Computed values

Formula	Space group	System	Method	Result
Ga3AsSb2	Imm2, No. 44	-	PBEsol	unit-cell parameter a 4.231 angstrom; b lattice parameter 12.67 angstrom; lattice parameter c 5.960 angstrom
delta-MoN	P63mc, No. 186	neutral V_{N} (site 2 of 2), Mo-rich environment, 32 atoms per supercell	PBEsol	formation energy E_f 0.8 eV